{"formula": "4H-ZnSe(10-10)", "case": "d_slab = 10.3 Å", "xc": "HSE06@PBE", "calculated smallest direct gap [eV]": 2.414, "expt.": "ZnSe (F-43m): band gap = 2.7 eV (p-type)"}
{"formula": "TiV3O8", "sg": "C2/m", "xc": "BLYP", "remark": "doubtful: it includes the strain energy of another functional's geometry", "energy of formation [eV per atom]": -2.70}
{"formula": "BaSnS₂ (barium tin sulfide)", "sg": "P2₁/c", "case": "(010)-oriented surface, d_slab = 12.0 Å", "xc": "HSE06@PBE", "electron affinity [eV]": 1.71}
{"formula": "intermetallic SrPb(010)", "sg": "Cmcm", "case": "d_slab = 6.2 Å", "xc": "DFT (PBE)", "density of states within about 0.2 eV of the Fermi level [states/eV per atom]": 0.425}
{"formula": "TiTaC (titanium tantalum carbide)", "case": "(11-20) surface slab, about 9 Å thick, with aluminum in place of the outermost tantalum", "xc": "r2SCAN meta-GGA", "work function [eV]": 3.79}
{"formula": "TiO₂-II(001)", "case": "d_slab = 7.3 Å", "xc": "HSE06 hybrid DFT", "electron affinity [eV]": 4.05, "expt.": "TiO2 (phase not stated): electron affinity = 4.2 eV (approximate, solar cell photoanode)"}
{"formula": "9R-ZnS(11-20)", "case": "d_slab = 7.7 Å", "xc": "r2SCAN meta-GGA", "ionization potential [eV]": 6.46, "expt.": "ZnS (phase not stated): ionisation energy = 7.5 eV (photothreshold)"}
{"formula": "ordered GaSe₀.₅S₀.₅", "sg": "P-3m1", "case": "ultrathin sheet, 4 monolayers", "xc": "DFT (PBE)", "calculated band gap [eV]": 1.47}
{"formula": "HfTa₃C₄ (hafnium tantalum carbide)", "sg": "R-3m", "case": "neutral vacant Hf site, 32-atom supercell", "xc": "RPBE", "density of states within about 0.4 eV of the Fermi level [states/eV per atom]": 0.281}
{"formula": "RbK₅F₆ (rubidium potassium fluoride)", "sg": "C2/m", "xc": "DFT (PBEsol)", "volume [Å³ per atom]": 19.2}
{"formula": "Sr₂TiSnO₆ (strontium titanium tin oxide)", "sg": "I4/m", "xc": "DFT (PBEsol)", "static permittivity": 30.8}
{"formula": "Mg₃SiGe₂N₆", "sg": "P31m", "xc": "PET-OMAD-S (machine-learned potential)", "bulk modulus [GPa]": 143}
{"formula": "intermetallic MgAl₂(010)", "sg": "Cmmm", "case": "d_slab = 6.3 Å", "xc": "DFT-LDA", "density of states within about 0.2 eV of the Fermi level [states/eV per atom]": 0.639}
{"formula": "LiAlO2", "sg": "P41212", "xc": "DFT (PBEsol)", "mean electron mass [electron masses]": 0.46}
{"formula": "ordered K₀.₅Rb₁.₅FCl", "sg": "Pm", "xc": "DFT (PBE)", "density [g/cm³]": 2.603, "mean distance to the nearest neighbour [Å]": 2.803, "lattice constant a [Å]": 6.189, "lattice constant b [Å]": 6.319, "lattice constant c [Å]": 6.597, "β of the conventional cell [°]": 90.16}
{"formula": "SiO2", "sg": "Pna21", "case": "(010) surface, 14.2 Å film", "xc": "DFT (PBE)", "ionization potential [eV]": 8.08, "expt.": "SiO2 (amorphous): ionisation energy = 9.4 eV"}